Calculated properties

## Ba8HgNi7F32 in P1
r2SCAN+U results
density: 5.35 g/cm^3
energy relative to the most stable decomposition products: 14 meV per atom

## NaLaMgTeO6 in P21/m
DFT (r2SCAN) results
density: 5.61 g/cm^3
energy relative to the most stable decomposition products: -14 meV per atom
cohesive energy: 5.02 eV/atom

## melilite-type Sr2ZnGe2O7
DFT (r2SCAN) results
density: 4.65 g/cm^3
energy relative to the most stable decomposition products: -19 meV per atom
cohesive energy: 5.09 eV/atom

## Hf2Se3 in Cc
DFT (r2SCAN) results
density: 8.73 g/cm^3
energy relative to the most stable decomposition products: 18 meV per atom
cohesive energy: 5.51 eV/atom
density of states at the Fermi level: 0.44 per eV per atom

## ScGa in Cmcm
DFT (PBEsol) results
density: 4.91 g/cm^3
energy relative to the most stable decomposition products: -14 meV per atom
density of states at the Fermi level: 0.90 per eV per atom

## Ta3Te2 in I4/mmm
rev-vdW-DF2 results
density: 11.86 g/cm^3
energy relative to the most stable decomposition products: 4 meV per atom
density of states at the Fermi level: 0.50 per eV per atom

## CuAu6In2 in P42/mnm
DFT (r2SCAN) results
density: 15.44 g/cm^3
energy relative to the most stable decomposition products: 23 meV per atom
cohesive energy: 3.36 eV/atom
density of states at the Fermi level: 0.24 per eV per atom

## Sr2GdRuO6 in P2_1/c
DFT (r2SCAN) results
density: 6.30 g/cm^3
energy relative to the most stable decomposition products: -15 meV per atom
cohesive energy: 5.78 eV/atom

## Sr3Au11 in Immm
r2SCAN+rVV10 results
density: 13.19 g/cm^3
energy relative to the most stable decomposition products: 15 meV per atom
cohesive energy: 3.94 eV/atom
density of states at the Fermi level: 0.24 per eV per atom

## Ga2SiSe in I-42d
r2SCAN+rVV10 results
density: 4.47 g/cm^3
energy relative to the most stable decomposition products: 42 meV per atom
cohesive energy: 3.69 eV/atom

## BaIrZn3 in Imma
r2SCAN+rVV10 results
density: 7.89 g/cm^3
energy relative to the most stable decomposition products: -76 meV per atom
cohesive energy: 3.35 eV/atom
density of states at the Fermi level: 0.36 per eV per atom

## Mo2Cr3C2 in C2/m
DFT (r2SCAN) results
density: 8.41 g/cm^3
energy relative to the most stable decomposition products: 139 meV per atom
cohesive energy: 5.23 eV/atom
density of states at the Fermi level: 0.60 per eV per atom

## MoMn3B4 in Pm
DFT (r2SCAN) results
density: 6.97 g/cm^3
energy relative to the most stable decomposition products: 24 meV per atom
cohesive energy: 5.47 eV/atom
density of states at the Fermi level: 0.24 per eV per atom

## LiGaGe in P6_3mc
r2SCAN+rVV10 results
density: 4.90 g/cm^3
energy relative to the most stable decomposition products: 6 meV per atom
cohesive energy: 3.22 eV/atom
density of states at the Fermi level: 0.01 per eV per atom
observed: density = 4.84 g/cm³ (hexagonal, from lattice constants)

## Hf5Zn3 in P4/mmm
DFT (r2SCAN) results
density: 11.86 g/cm^3
energy relative to the most stable decomposition products: 2 meV per atom
cohesive energy: 4.74 eV/atom
density of states at the Fermi level: 0.58 per eV per atom

## AgHg3Cd8Se12 in P1
r2SCAN+rVV10 results
density: 6.25 g/cm^3
energy relative to the most stable decomposition products: 41 meV per atom
cohesive energy: 2.53 eV/atom
density of states at the Fermi level: 0.32 per eV per atom